Computed values

Compound & Space group & Case & Theory & Remark & Lowest stable charge state [e] \\
\hline
cubic Sc2O3 & Ia-3 & interstitial N & r2SCAN with HSE06 band edges & a lower state may be missing; the guest may have taken a host atom's site; a further charge may be stable & -3 \\
yttrium aluminum nitride YAl$_{3}$N$_{4}$ & Cm, No. 8 & Ag$_{Al}$, ordered alloy, Wyckoff position 2a, coordinated by 4 N at an average distance of 1.96 Å & DD-RSH-CAM & a further charge may be stable & -2 \\
orthorhombic Sb$_{2}$S$_{3}$ & - & P$_{Sb}$, Wyckoff 4c, CN = 6 (S), d$_{avg}$ = 2.84 Å & DD-RSH-CAM & a lower state may be missing; a charge may not be stable & -2 \\
InAl3P4 & P-43m & Ni on Al's site, an ordered alloy & DD-RSH-CAM & this method missed its lab check & -1 \\